Calculated properties

- CH₃F adsorbed on Al/Cu-terminated θ-CuAl₂(101): detailed balance with unit sticking on optB88-vdW//rev-vdW-DF2 (remark: the same calculation in rev-vdW-DF2 missed its lab check on binding energies) base-10 logarithm of the desorption rate constant in s⁻¹ at 200 °C 11.7, base-10 logarithm of the desorption rate constant in s⁻¹ at 300 °C 12.0, base-10 logarithm of the desorption rate constant in s⁻¹ at 400 °C 12.2
- NiCl₂ adsorbate on NiAl(100), Al-terminated: detailed balance with unit sticking on rev-vdW-DF2 (remark: this method missed its lab check on binding energies) base-10 logarithm of the desorption rate constant in s⁻¹ at 200 °C -41.1, base-10 logarithm of the desorption rate constant in s⁻¹ at 300 °C -30.9, base-10 logarithm of the desorption rate constant in s⁻¹ at 400 °C -23.8